{"compound": "monoclinic AgTl₃Te₂", "space_group": "P2₁/c, no. 14", "system": "neutral antisite Te on the Ag sublattice, pure-element reservoirs, 24-atom supercell", "method": "AM05", "remark": "doubtful: it includes the strain energy of another functional's geometry", "defect formation energy [eV]": 0.64}
{"compound": "SrO", "space_group": "P63/mmc", "system": "(10-11) surface, 6.0 Å film", "method": "r2SCAN+SOC", "calculated minimum vertical band gap [eV]": 2.175, "observed": "bulk SrO (NaCl type, Fm-3m): smallest direct gap 5.79 eV (single crystal, 2 K, direct gap at X point)"}
{"compound": "trigonal Ba₃ScTi₂O₉", "space_group": "P3̄m1, no. 164", "system": "neutral vacancy on the O sublattice (next to 1 Sc and 1 Ti), calculated in a cell of 30 atoms", "method": "hybrid DFT (HSE06)", "max. atomic spin moment ms [Bohr magnetons]": 0.000}
{"compound": "tetragonal Pt₃Al", "space_group": "P4/mbm, no. 127", "system": "Bi incorporated on the Al sublattice, sublattice concentration 1/8", "method": "DFT (r2SCAN)", "unit-cell edge length a [angstrom]": 5.536, "lattice parameter c [angstrom]": 7.878, "mean dopant-site bond length (CN = 10) [angstrom]": 2.843, "lattice volume change on a per-atom basis [%]": 2.327}
{"compound": "Mg4Au2Sn", "space_group": "R-3m", "method": "MS-PBEl", "V/N [A^3/atom]": 20.9}
{"compound": "Cd3Hg5Te8", "space_group": "Cm", "method": "hybrid DFT (HSE06)", "calculated largest spacing between adjacent energy levels near the Fermi level [eV]": 0.412, "calculated HOMO-LUMO energy gap ΔEHL [eV]": 0.412}
{"compound": "trigonal Ta₄Nb₂C₃", "space_group": "P3m1, no. 156", "system": "P incorporated on the C sublattice (site 1 of 3), sublattice concentration 1/12", "method": "MACE-MPA-0 (machine-learned potential)", "substitutional energy [eV]": 1.56}
{"compound": "Nb8Pt", "system": "(110) film, about 14 Å thick", "method": "hybrid DFT (HSE06)", "DOS near EF (about ±0.2 eV) [states/eV per atom]": 0.759}
{"compound": "cooperite (PtS)", "system": "Si incorporated on the S sublattice, sublattice concentration 1/16", "method": "vdW-DF-cx", "remark": "doubtful: it includes the strain energy of another functional's geometry", "substitutional energy [eV]": 1.86}
{"compound": "CsCl-type LaTl", "space_group": "Pm-3m", "system": "(110) surface, 11.1 Å film", "method": "DFT (r2SCAN)", "work function Φ [eV]": 2.96}
{"compound": "orthorhombic PdAg₃", "space_group": "Pmmn, no. 59", "system": "neutral antisite Pd on the Ag sublattice (site 2 of 2), in the palladium-rich limit, using a cell of 32 atoms", "method": "PET-OMat-S (machine-learned potential)", "defect formation energy [eV]": -0.09}
{"compound": "monoclinic Mo₆MnTe₆", "space_group": "C2/m, no. 12", "system": "neutral O in an interstitial position, calculated in a cell of 26 atoms", "method": "r2SCAN+rVV10", "remark": "not the ground state", "DOS near EF (about ±0.4 eV) [states/eV per atom]": 0.170, "spin polarisation of the electronic states near the Fermi level [%]": -19.33, "net spin magnetisation per cell [Bohr magnetons]": 9.711, "max. atomic spin moment ms [Bohr magnetons]": 4.385}
{"compound": "monoclinic Ca₃NiCu", "space_group": "P2₁/m, no. 11", "method": "PET-OMat-S (machine-learned potential)", "Debye temperature derived from elastic moduli [K]": 249.7}
{"compound": "orthorhombic Ti₅Ru₆Sb", "space_group": "Immm, no. 71", "method": "DFT (r2SCAN)", "DOS near EF (about ±0.4 eV) [states/eV per atom]": 0.571}
{"compound": "monoclinic SrTcO₃", "space_group": "C2/m, no. 12", "system": "(100)-oriented surface, d_slab = 12.2 Å", "method": "DFT (r2SCAN)", "ionisation energy [eV]": 3.60}
{"compound": "tetragonal Mg₃Y₄Ag", "space_group": "P4/mmm, no. 123", "method": "DFT (r2SCAN)", "unit-cell edge length a [angstrom]": 3.762, "lattice parameter c [angstrom]": 15.03, "density [g/cm^3]": 4.187, "average nearest-neighbor distance [angstrom]": 3.233, "average distance from Mg to its 8 nearest neighbors [angstrom]": 3.286}
{"compound": "In6GaSb7", "space_group": "P1", "system": "neutral Ga-on-Sb antisite (site 7 of 7), 28-atom cell, from the pure elements", "method": "MACE-MPA-0 (machine-learned potential)", "defect formation energy [eV]": 0.68}
{"compound": "rhombohedral HfZr₃O", "space_group": "R3̄m, no. 166", "system": "F incorporated on the O sublattice, sublattice concentration 1/7", "method": "r2SCAN+D3(BJ)", "DOS near EF (about ±0.4 eV) [states/eV per atom]": 0.758}
{"compound": "L12 Pt₃Sn", "system": "(111)-oriented surface, d_slab = 9.3 Å", "method": "DFT (r2SCAN)", "DOS near EF (about ±0.2 eV) [states/eV per atom]": 0.787}
{"compound": "orthorhombic In₄Au₈BiSb₃", "space_group": "Fmm2, no. 42", "method": "DFT-PBEsol", "V/N [A^3/atom]": 22.7}
{"compound": "monoclinic WMo₃C₂", "space_group": "P2, no. 3", "method": "HSEsol", "DOS near EF (about ±0.4 eV) [states/eV per atom]": 0.431}
{"compound": "tetragonal MgTaNi₂", "space_group": "P4/mmm, no. 123", "method": "MS-B86bl", "DOS near EF (about ±0.4 eV) [states/eV per atom]": 0.657}
{"compound": "Fe2Pd8Au", "space_group": "C2/m", "system": "(100) surface, 13.2 Å film", "method": "PBEsol+DMFT", "largest screened d-shell local moment in the paramagnetic phase [Bohr magnetons]": 3.211, "largest unscreened (instantaneous) d-shell local moment [Bohr magnetons]": 3.287}
{"compound": "orthorhombic Ni₃Cu₂Al₅", "space_group": "Cmmm, no. 65", "method": "DFT-PBEsol", "minimum optical phonon frequency ω_min at the Γ point (imaginary modes negative) [cm^-1]": 43.80}